Q: What does DFT-r2SCAN give for MgSrSbF (P4/nmm)?
A: The m_e* is 0.32 m₀.

Q: What does DFT-r2SCAN give for WGdRaKO6 (F-43m)?
A: The m_e* is 0.61 m₀.

Q: What does r2SCAN+U give for the sodium magnesium manganese fluoride Na2MgMnF6 (P21/c)?
A: The m_e* is 0.55 m₀.

Task: estimate the DFT-r2SCAN result for RuSe2 (ruthenium diselenide) (Pnnm).
Answer: m_e* 0.60 m₀